Simulation summary

wurtzite GaN (P63mc), interstitial Ta, net spin 1 μB at charge +2 and 0 μB at charge +1, in a metastable form at charge +1
functional: DD-r2SCAN
remark: the same atoms are lower as another defect; a lower electronic state was found; such values missed their lab check
relaxation energy (charge +2, from the geometry of charge +1): 0.62 eV
relaxation energy (charge +1, from the geometry of charge +2): 0.83 eV

β-Ga2O3 (C2/m), C on O's site next to interstitial H, on the O site with 3 Ga neighbours at a mean 1.91 Å, net spin 0 μB at charge +1 and 1 μB at charge 0, in a metastable form at charge +1
functional: r2SCAN
remark: a lower electronic state was found; one charge is never the lowest (negative U); such values missed their lab check
relaxation energy (charge +1, from the geometry of charge 0): 1.95 eV

baddeleyite (ZrO2), substitutional Pt on the Zr site, net spin moment: 1 μB for charge -1, 0 μB for charge -2, metastable defect configuration for charge -1
functional: HSE06
remark: one charge is never the lowest (negative U); such values missed their lab check
relaxation energy (charge -1, from the geometry of charge -2): 1.01 eV
Huang Rhys factor (charge -1, from the geometry of charge -2): 31
effective phonon energy (charge -1, along the -1/-2 configuration coordinate): 27 meV
relaxation energy (charge -2, from the geometry of charge -1): 1.05 eV
Huang Rhys factor (charge -2, from the geometry of charge -1): 31
effective phonon energy (charge -2, along the -1/-2 configuration coordinate): 28 meV

InGaZnO4 (P2/m), vacancy–Hf defect pair (V_{Ga}–Hf_{In}), ordered cations, on the In site with 6 O neighbours (mean 2.19 Å), spin 0 μB at q = +2 and 1 μB at q = +1, metastable configuration at q = +2 and +1
functional: r2SCAN
remark: the same atoms are lower as another defect; the spin is unsure; may be a broken-symmetry spin state; such values missed their lab check
relaxation energy (charge +2, from the geometry of charge +1): 0.44 eV
Huang Rhys factor (charge +2, from the geometry of charge +1): 10
effective phonon energy (charge +2, along the +2/+1 configuration coordinate): 28 meV
relaxation energy (charge +1, from the geometry of charge +2): 0.46 eV
Huang Rhys factor (charge +1, from the geometry of charge +2): 11
effective phonon energy (charge +1, along the +2/+1 configuration coordinate): 28 meV

alpha-Al2O3 (R-3c), substitutional As on the O site, net spin moment: 0 μB for charge +3, 1 μB for charge +2, metastable defect configuration for charge +2
functional: DD-r2SCAN
remark: it has rearranged away from the named sites; one charge is never the lowest (negative U); such values missed their lab check
relaxation energy (charge +3, from the geometry of charge +2): 2.07 eV
Huang Rhys factor (charge +3, from the geometry of charge +2): 50
effective phonon energy (charge +3, along the +3/+2 configuration coordinate): 36 meV
relaxation energy (charge +2, from the geometry of charge +3): 1.92 eV
Huang Rhys factor (charge +2, from the geometry of charge +3): 53
effective phonon energy (charge +2, along the +3/+2 configuration coordinate): 31 meV

α-quartz SiO2 (P3221), F on O's site next to a vacancy of O, net spin 1 μB at charge 0 and 0 μB at charge -1, in a metastable form at charge -1
functional: HISS
remark: such values missed their lab check
relaxation energy (charge 0, from the geometry of charge -1): 1.48 eV
Huang Rhys factor (charge 0, from the geometry of charge -1): 35
effective phonon energy (charge 0, along the 0/-1 configuration coordinate): 36 meV
relaxation energy (charge -1, from the geometry of charge 0): 1.47 eV
Huang Rhys factor (charge -1, from the geometry of charge 0): 33
effective phonon energy (charge -1, along the 0/-1 configuration coordinate): 38 meV

cubic Y2O3 (Ia-3), Co on Y's site, on the Y site with 6 O neighbours at a mean 2.28 Å, net spin 4 μB at charge 0 and 3 μB at charge -1
functional: DD-r2SCAN
remark: such values missed their lab check
relaxation energy (charge 0, from the geometry of charge -1): 1.23 eV
Huang Rhys factor (charge 0, from the geometry of charge -1): 23
effective phonon energy (charge 0, along the 0/-1 configuration coordinate): 50 meV
relaxation energy (charge -1, from the geometry of charge 0): 1.30 eV
Huang Rhys factor (charge -1, from the geometry of charge 0): 27
effective phonon energy (charge -1, along the 0/-1 configuration coordinate): 44 meV

hexagonal La2O3 (P-3m1), substitutional Cr on the La site, N↑ − N↓ equivalent to 3 μB at q = 0 and 4 μB at q = -1
functional: r2SCAN
remark: such values missed their lab check
relaxation energy (charge 0, from the geometry of charge -1): 1.60 eV
relaxation energy (charge -1, from the geometry of charge 0): 1.57 eV

rutile SnO2, substitutional Pd on the Sn site, N↑ − N↓ equivalent to 0 μB at q = 0 and 1 μB at q = -1
functional: HSE06
remark: from an extrapolated curve; such values missed their lab check
relaxation energy (charge -1, from the geometry of charge 0): 1.08 eV
Huang Rhys factor (charge -1, from the geometry of charge 0): 20

alpha-quartz GeO2, substitutional N on the O site, N↑ − N↓ equivalent to 2 μB at q = +1 and 1 μB at q = 0
functional: HSE06
remark: the same atoms are lower as another defect; such values missed their lab check
relaxation energy (charge +1, from the geometry of charge 0): 1.37 eV
Huang Rhys factor (charge +1, from the geometry of charge 0): 48
effective phonon energy (charge +1, along the +1/0 configuration coordinate): 24 meV
relaxation energy (charge 0, from the geometry of charge +1): 1.73 eV
Huang Rhys factor (charge 0, from the geometry of charge +1): 56
effective phonon energy (charge 0, along the +1/0 configuration coordinate): 27 meV

tetragonal SrTiO3, substitutional Cu on the Ti site, N↑ − N↓ equivalent to 2 μB at q = -1 and 1 μB at q = -2
functional: DD-r2SCAN
remark: depends on the cell's size; may include a distortion of the host itself; such values missed their lab check
relaxation energy (charge -1, from the geometry of charge -2): 0.96 eV
Huang Rhys factor (charge -1, from the geometry of charge -2): 25
effective phonon energy (charge -1, along the -1/-2 configuration coordinate): 29 meV
relaxation energy (charge -2, from the geometry of charge -1): 1.02 eV
Huang Rhys factor (charge -2, from the geometry of charge -1): 26
effective phonon energy (charge -2, along the -1/-2 configuration coordinate): 31 meV

MgO, substitutional Rh on the Mg site, N↑ − N↓ equivalent to 1 μB at q = +2 and 0 μB at q = +1
functional: HISS
remark: such values missed their lab check
relaxation energy (charge +2, from the geometry of charge +1): 1.11 eV
Huang Rhys factor (charge +2, from the geometry of charge +1): 14
effective phonon energy (charge +2, along the +2/+1 configuration coordinate): 77 meV
relaxation energy (charge +1, from the geometry of charge +2): 1.14 eV
Huang Rhys factor (charge +1, from the geometry of charge +2): 14
effective phonon energy (charge +1, along the +2/+1 configuration coordinate): 76 meV

ZnO, substitutional Tc on the Zn site, N↑ − N↓ equivalent to 2 μB at q = +3 and 1 μB at q = +2
functional: HSE06
remark: the spin is unsure; such values missed their lab check
relaxation energy (charge +3, from the geometry of charge +2): 0.84 eV
Huang Rhys factor (charge +3, from the geometry of charge +2): 20
effective phonon energy (charge +3, along the +3/+2 configuration coordinate): 36 meV
relaxation energy (charge +2, from the geometry of charge +3): 0.87 eV
Huang Rhys factor (charge +2, from the geometry of charge +3): 21
effective phonon energy (charge +2, along the +3/+2 configuration coordinate): 36 meV

beta-Si3N4 (P63/m), O–P defect pair (O_{i}–P_{Si}), net spin moment: 0 μB for charge +1, 1 μB for charge 0, metastable defect configuration for charge +1
functional: DD-r2SCAN
remark: it has rearranged away from the named sites; a lower electronic state was found; the pair isn't bound at some charges; such values missed their lab check
relaxation energy (charge +1, from the geometry of charge 0): 1.62 eV
relaxation energy (charge 0, from the geometry of charge +1): 4.28 eV

HfSiO4 (I41/amd), substitutional B on the Si site, N↑ − N↓ equivalent to 1 μB at q = 0 and 0 μB at q = -1
functional: r2SCAN
remark: from an extrapolated curve; such values missed their lab check
relaxation energy (charge 0, from the geometry of charge -1): 0.61 eV
Huang Rhys factor (charge 0, from the geometry of charge -1): 15

4H-SiC, Ru interstitial, net spin moment: 1 μB for charge +1, 0 μB for charge 0, metastable defect configuration for charge +1
functional: HSE06
remark: one charge is never the lowest (negative U); such values missed their lab check
relaxation energy (charge +1, from the geometry of charge 0): 0.42 eV
Huang Rhys factor (charge +1, from the geometry of charge 0): 7.7
effective phonon energy (charge +1, along the +1/0 configuration coordinate): 48 meV
relaxation energy (charge 0, from the geometry of charge +1): 0.48 eV
Huang Rhys factor (charge 0, from the geometry of charge +1): 8.1
effective phonon energy (charge 0, along the +1/0 configuration coordinate): 53 meV

HfZrO4 (Pc), Hf monovacancy, net spin moment: 0 μB for charge -2, 1 μB for charge -3, metastable defect configuration for charge -3
functional: r2SCAN
remark: one charge is never the lowest (negative U); from an extrapolated curve; such values missed their lab check
relaxation energy (charge -2, from the geometry of charge -3): 1.73 eV
relaxation energy (charge -3, from the geometry of charge -2): 4.11 eV

monoclinic HfO2 (P21/c), W on Hf's site next to a vacancy of O, on the O site with 3 Hf neighbours at a mean 2.08 Å, net spin 3 μB at charge -1 and 2 μB at charge -2
functional: HSE06
remark: the spin is unsure; such values missed their lab check
relaxation energy (charge -1, from the geometry of charge -2): 0.98 eV
Huang Rhys factor (charge -1, from the geometry of charge -2): 31
effective phonon energy (charge -1, along the -1/-2 configuration coordinate): 25 meV
relaxation energy (charge -2, from the geometry of charge -1): 1.01 eV
Huang Rhys factor (charge -2, from the geometry of charge -1): 29
effective phonon energy (charge -2, along the -1/-2 configuration coordinate): 29 meV

Si2N2O (Cmc21), Mn on Si's site, net spin 2 μB at charge +1 and 3 μB at charge 0
functional: r2SCAN
remark: such values missed their lab check
relaxation energy (charge +1, from the geometry of charge 0): 0.85 eV
Huang Rhys factor (charge +1, from the geometry of charge 0): 16
effective phonon energy (charge +1, along the +1/0 configuration coordinate): 43 meV
relaxation energy (charge 0, from the geometry of charge +1): 0.91 eV
Huang Rhys factor (charge 0, from the geometry of charge +1): 17
effective phonon energy (charge 0, along the +1/0 configuration coordinate): 45 meV

ZrSiO4 (I41/amd), vacancy of O, net spin 1 μB at charge -1 and 0 μB at charge -2, in a metastable form at charge -1
functional: DD-r2SCAN
remark: the spin is unsure; a lower electronic state was found; such values missed their lab check
relaxation energy (charge -1, from the geometry of charge -2): 1.02 eV
Huang Rhys factor (charge -1, from the geometry of charge -2): 29
effective phonon energy (charge -1, along the -1/-2 configuration coordinate): 28 meV
relaxation energy (charge -2, from the geometry of charge -1): 1.00 eV
Huang Rhys factor (charge -2, from the geometry of charge -1): 26
effective phonon energy (charge -2, along the -1/-2 configuration coordinate): 31 meV

h-BN (P63/mmc), B-on-N antisite defect, N↑ − N↓ equivalent to 1 μB at q = -1 and 0 μB at q = -2
functional: r2SCAN
remark: such values missed their lab check
relaxation energy (charge -1, from the geometry of charge -2): 1.11 eV
relaxation energy (charge -2, from the geometry of charge -1): 0.82 eV

wurtzite AlN (P63mc), Tc on Al's site, net spin 4 μB at charge 0 and 5 μB at charge -1, in a metastable form at charge 0
functional: r2SCAN
remark: such values missed their lab check
relaxation energy (charge 0, from the geometry of charge -1): 0.83 eV
Huang Rhys factor (charge 0, from the geometry of charge -1): 19
effective phonon energy (charge 0, along the 0/-1 configuration coordinate): 36 meV
relaxation energy (charge -1, from the geometry of charge 0): 0.86 eV
Huang Rhys factor (charge -1, from the geometry of charge 0): 20
effective phonon energy (charge -1, along the 0/-1 configuration coordinate): 36 meV

Si, Te–Al defect pair (Te_{Si}–Al_{Si}), N↑ − N↓ equivalent to 0 μB at q = +1 and 1 μB at q = 0
functional: DD-r2SCAN
remark: depends on the cell's size; such values missed their lab check
relaxation energy (charge +1, from the geometry of charge 0): 0.04 eV
Huang Rhys factor (charge +1, from the geometry of charge 0): 2.0
effective phonon energy (charge +1, along the +1/0 configuration coordinate): 19 meV
relaxation energy (charge 0, from the geometry of charge +1): 0.03 eV
Huang Rhys factor (charge 0, from the geometry of charge +1): 1.8
effective phonon energy (charge 0, along the +1/0 configuration coordinate): 16 meV

diamond-cubic Ge (Fd-3m), Ir on Ge's site
functional: r2SCAN with HSE06 band edges
remark: an unsure finite-size correction; unreliable, as a larger cell changes the relaxation energy greatly; this method missed its lab check on levels
relaxation energy (hole capture at charge -1): 0.21 eV

GaAs, substitutional Ru on the Ga site
functional: DD-RSH-CAM
remark: unreliable, as a larger cell changes the relaxation energy greatly
relaxation energy (electron capture at charge +1): 0.21 eV

anatase TiO2, substitutional Sn on the Ti site, N↑ − N↓ equivalent to 1 μB at q = +1 and 0 μB at q = 0
functional: HSE06
remark: from an extrapolated curve; such values missed their lab check
relaxation energy (charge +1, from the geometry of charge 0): 1.05 eV
Huang Rhys factor (charge +1, from the geometry of charge 0): 24

wurtzite BeO (P63mc), Be monovacancy, N↑ − N↓ equivalent to 1 μB at q = -1 and 0 μB at q = -2
functional: r2SCAN
remark: such values missed their lab check
relaxation energy (charge -1, from the geometry of charge -2): 0.65 eV
Huang Rhys factor (charge -1, from the geometry of charge -2): 5.6
effective phonon energy (charge -1, along the -1/-2 configuration coordinate): 98 meV
relaxation energy (charge -2, from the geometry of charge -1): 0.69 eV
Huang Rhys factor (charge -2, from the geometry of charge -1): 5.8
effective phonon energy (charge -2, along the -1/-2 configuration coordinate): 105 meV

bixbyite In2O3 (Ia-3), Ti on In's site next to a vacancy of In, on the In site with 6 O neighbours at a mean 2.18 Å and the In site with 6 O neighbours at a mean 2.19 Å, net spin 1 μB at charge +1 and 0 μB at charge 0
functional: HISS
remark: one charge is never the lowest (negative U); such values missed their lab check
relaxation energy (charge +1, from the geometry of charge 0): 1.60 eV
Huang Rhys factor (charge +1, from the geometry of charge 0): 45
effective phonon energy (charge +1, along the +1/0 configuration coordinate): 33 meV
relaxation energy (charge 0, from the geometry of charge +1): 1.60 eV
Huang Rhys factor (charge 0, from the geometry of charge +1): 47
effective phonon energy (charge 0, along the +1/0 configuration coordinate): 31 meV

α-GeSe, substitutional Ta on the Ge site
functional: DD-RSH-CAM
remark: a charge may not be stable; unreliable, as a larger cell changes the relaxation energy greatly
relaxation energy (electron capture at charge +1): 0.50 eV

rhombohedral LaAlO3 (R-3c), Bi on Al's site, net spin 1 μB at charge +1 and 0 μB at charge 0
functional: HSE06
remark: one charge is never the lowest (negative U); such values missed their lab check
relaxation energy (charge +1, from the geometry of charge 0): 1.22 eV
Huang Rhys factor (charge +1, from the geometry of charge 0): 48
effective phonon energy (charge +1, along the +1/0 configuration coordinate): 20 meV
relaxation energy (charge 0, from the geometry of charge +1): 1.20 eV
Huang Rhys factor (charge 0, from the geometry of charge +1): 38
effective phonon energy (charge 0, along the +1/0 configuration coordinate): 25 meV

C (Fd-3m), As on C's site next to interstitial H, net spin 0 μB at charge +2 and 1 μB at charge +1
functional: r2SCAN
remark: the pair isn't bound at some charges; such values missed their lab check
relaxation energy (charge +2, from the geometry of charge +1): 0.33 eV
Huang Rhys factor (charge +2, from the geometry of charge +1): 5.6
effective phonon energy (charge +2, along the +2/+1 configuration coordinate): 59 meV
relaxation energy (charge +1, from the geometry of charge +2): 1.36 eV
Huang Rhys factor (charge +1, from the geometry of charge +2): 13
effective phonon energy (charge +1, along the +2/+1 configuration coordinate): 103 meV

zinc-blende GaP (F-43m), Cu on Ga's site, net spin 2 μB at charge 0 and 1 μB at charge -1
functional: HISS
remark: such values missed their lab check
relaxation energy (charge 0, from the geometry of charge -1): 0.13 eV
Huang Rhys factor (charge 0, from the geometry of charge -1): 6.6
effective phonon energy (charge 0, along the 0/-1 configuration coordinate): 18 meV
relaxation energy (charge -1, from the geometry of charge 0): 0.15 eV
Huang Rhys factor (charge -1, from the geometry of charge 0): 6.9
effective phonon energy (charge -1, along the 0/-1 configuration coordinate): 19 meV